Simulation summary

When H3PO4-mediated Si–O bond scission in the SiO2 model cluster Si(OSiH3)F2-OSiH3 in water (with 3 extra explicit water molecules and 1 M etchant, via an associative route) is calculated with DLPNO-CCSD(T)/CBS//B3LYP-D4 plus ωB97M-V/SMD solvation (remark: this method missed its lab check), the Gibbs free energy of association of the separated reactants into the reactant complex at 25 °C is 35.0 kJ/mol, the Gibbs free energy of the first intermediate (adduct) relative to the separated reactants at 25 °C is 54.0 kJ/mol, the free energy of intermediate 2 (an adduct) with respect to the isolated reactants at 25 °C is 67.6 kJ/mol, the Gibbs free energy change from the isolated reactants to transition state 3 (silicon–oxygen bond scission) at 25 °C is 71.8 kJ/mol and the Gibbs free energy of the product complex relative to the separated reactants at 25 °C is 57.0 kJ/mol.
We ran r2SCAN meta-GGA on SrCu2Ga (R-3m) (cell and coordinates from the r²SCAN meta-GGA) and found that its ⟨v_F⟩ is 8.62 ×10⁵ m/s.
We ran harmonic transition-state theory on RPBE//rev-vdW-DF2 on SiH2N(CH3)2(ads) → N(CH3)2(ads) + SiH2(ads) on Mo(321) and found that its log10 of the rate constant of the forward reaction in s⁻¹ at 200 °C is 10.5, its log10 of the rate constant of the forward reaction in s⁻¹ at 300 °C is 11.1, its log10 of the rate constant of the forward reaction in s⁻¹ at 400 °C is 11.5 and its log10 of the reverse rate constant in s⁻¹ at 300 °C, per site at unit coverages is 2.3.
We ran LAK on r2SCAN geometries on an O atom (bonded to 2 In and 2 Zn at 2.04 to 2.17 Å) in amorphous mixed oxide of indium, gallium and zinc in the atomic proportions 5:1:3 (pristine structure from quench run 2) (remark: such values missed their lab check; a learned potential made the glass) and found that its ¹⁷O quadrupolar coupling constant C_Q is 2.33 MHz.
We ran PBE0-D3(BJ) on gaseous InMe2(iPr) and found that its minimum In-C distance from the central atom to a ligand is 2.167 Å, its max. In-C bond length (central atom to ligand) is 2.191 Å, its IAO atomic charge at the In center is 0.97 e and its net atomic charge of the central indium atom by Bader partitioning is 1.22 e.
When HfO2, tetragonal, S.G. P42/nmc, cation sites 6.25% Lu and 6.25% Ta (fully relaxed, single Hf28Lu2Ta2O64 SQS) is calculated with r2SCAN+rVV10 (remark: the tetragonal cell is distorted, and is tetragonal only on average), the average Born effective charge of Lu is 3.95 e, the average Born effective charge of Hf is 5.27 e, the average Born effective charge of Ta is 6.13 e and the average Born effective charge of O is -2.62 e.
When the gas-phase dissociation Rh(hfac)(CO)2 → Rh(hfac)(CO) + CO (hfac: hexafluoroacetylacetonato) is calculated with B2GP-PLYP-D3(BJ)//ωB97X-D3(BJ) (remark: not checked against measurements), the bond cleavage energy at 0 K is 2.46 eV.
We ran r2SCAN+rVV10 on the reaction H* + H* → H2(g) (recombinative desorption) at the two atoms of one dimer (Si-H and Si-H) on H/Si(001)-(2×1) with ε∥ = +1.5% (2.44 nm² surface cell) and found that its d(H–H) at the TS (bond formed) is 0.95 Å, its R(Si-H) in the transition-state geometry, shorter of the two bonds broken is 1.70 Å, its R(Si-H) in the transition-state geometry, longer of the two bonds broken is 2.13 Å and its lower bound on the TS imaginary frequency is 788 1/cm.